{"compound": "InGaZnO₄", "space_group": "No. 160", "system": "-1% uniaxial strain along [0001]", "method": "GGA-PBEsol", "lattice parameter along the a axis [Å]": 3.328, "unit-cell parameter c [Å]": 25.54, "ρ_calc [g/cm^3]": 6.381, "average nearest-neighbor distance ⟨dNN⟩ [Å]": 1.981, "shortest Ga–neighbor distance in the first coordination shell [Å]": 1.922, "longest center-to-vertex distance in the Ga coordination polyhedron [Å]": 1.963, "experiment": "InGaZnO4 (amorphous): density 5.9 g/cm³ (film, X-ray reflectivity)"}
{"compound": "LiAu2N", "space_group": "P4/mmm", "method": "GGA-PBEsol", "formation energy per atom [eV atom⁻¹]": 0.2}
{"compound": "BaCuRuAs₂", "space_group": "No. 119", "system": "+1% biaxial strain in the (001) plane", "method": "r²SCAN", "lattice parameter along the a axis [Å]": 4.137, "unit-cell parameter c [Å]": 12.58, "ρ_calc [g/cm^3]": 6.968, "average nearest-neighbor distance ⟨dNN⟩ [Å]": 2.642, "shortest Ru–neighbor distance in the first coordination shell [Å]": 2.436, "longest center-to-vertex distance in the Ru coordination polyhedron [Å]": 2.436}
{"compound": "AgCuCl₂", "space_group": "No. 115", "method": "PBE+D3(BJ)", "calculated smallest direct gap [eV]": 0.817}